First-principles data

Crystal; System; Theory; d(C–H) [angstrom]; Shortest C–C bond length [angstrom]; Maximum C–C bond length [angstrom]; z − z(top heavy atom of the adsorbate-free surface) [angstrom]
α-cristobalite SiO2(101) with 4.9 F per nm²; "C atom (bonded to H and 2 C; one of 3 alike) of intact adsorbed pyridine, coverage 0.61 per nm²"; r2SCAN+rVV10; 1.08; 1.38; 1.39; 2.2